Calculated properties

[HLE16] trigonal AlPSiS [P3m1], nanosheet, 3L: hole mass (harmonic mean over directions) = 6.676 m_e
[rVV10] orthorhombic GeO [Pca2_1], nanosheet, 2L: hole mass (harmonic mean over directions) = 2.320 m_e
[WC] orthorhombic Sb4SiSe4S4 [Imm2] (remark: doubtful): hole mass (harmonic mean over directions) = 0.539 m_e
[r2SCAN] monoclinic AgYTeSe [P2/m]: hole mass (harmonic mean over directions) = 0.255 m_e, energy of mixing from YAgSe2 and YAgTe2 in the P-3m1 structure = 11.23 meV/atom
[HSE06] monoclinic CrSrBaO4 [P2_1/m] (remark: doubtful): hole mass (harmonic mean over directions) = 5.181 m_e
[mTASK] rhombohedral Mo2Nb2O11 [R-3m], nanosheet, 2L (remark: doubtful): hole mass (harmonic mean over directions) = 1.561 m_e
[r2SCAN] orthorhombic AuAg3S2 [Ibam] (remark: doubtful: it relaxed to a cell whose proportions differ from the given one's by over 8%): hole mass (harmonic mean over directions) = 0.621 m_e
[r²SCAN+rVV10] tetragonal PbSr4Se5 [I4/m]: hole mass (harmonic mean over directions) = 0.396 m_e
[LDA] tetragonal ordered Mg0.75Zn0.25Se [I-42m]: hole mass (harmonic mean over directions) = 0.410 m_e
[TASK] trigonal Tl6AsPO8 [P3]: hole mass (harmonic mean over directions) = 2.211 m_e
[r2SCAN] NbVO5 [P4/nmm] (remark: doubtful): hole mass (harmonic mean over directions) = 2.026 m_e
[HSE06] orthorhombic PbLi2S2Se [Cmc2_1]: hole mass (harmonic mean over directions) = 0.751 m_e
[PBEsol] monoclinic ordered Fr2MgSe0.5S1.5 [Cm]: hole mass (harmonic mean over directions) = 1.333 m_e, energy of mixing from Fr2MgS2 and Fr2MgSe2 in the Ibam structure = 1.403 meV/atom
[r²SCAN+D3(BJ)] triclinic ordered Sn0.75Ge0.25SeS [P1]: hole mass (harmonic mean over directions) = 0.590 m_e, energy of mixing from GeSeS and SnSeS in the Pc structure = 0.441 meV/atom
[r2SCAN] monoclinic ScAlNa2Se4 [P2/m]: hole mass (harmonic mean over directions) = 0.408 m_e
[LDA] orthorhombic ordered MoS1.5Te0.5 [Pmc2_1]: hole mass (harmonic mean over directions) = 1.038 m_e